Computed values

bare C54-TiSi2(001), surface Ti atom (bonded to 8 Si, and to O of the adsorbate; 0.1 Å above the adsorbate-free surface's top heavy atom) beside intact adsorbed O2, coverage 0.64 per nm² by PBEsol ΔSCF on r2SCAN+rVV10 geometries (remark: its lab check passed, but had no case like this; the thin slab distorts; the surface is metastable, as it has a lower form; its calibration, in a metal, may not carry over; at best metastable, as a reacted form is lower) -> core-level Ti 2p3/2 binding energy (from the Fermi level, calibrated to one measured line) 454.13 eV
pristine RuAl(110), Ti atom (bonded to 4 N, and to Al of the surface) of intact adsorbed Ti(NMe2)4, adsorbed at an areal density of 1.00/nm² by r2SCAN ΔSCF on r2SCAN+rVV10 geometries (remark: its lab check passed, but had no case like this; its calibration, in a metal, may not carry over; less sure for a transition metal in a compound) -> core-level Ti 2p3/2 binding energy (from the Fermi level, calibrated to one measured line) 455.12 eV